## monoclinic hafnium(IV) oxide (P21/c), H_{i}-V_{O} associate
HSE06 hybrid DFT results
E_bind (Fermi level at the host's own trapped hole's level, positive means attraction): -0.24 eV
E_bind (EF at the CBM, positive means attraction): 0.59 eV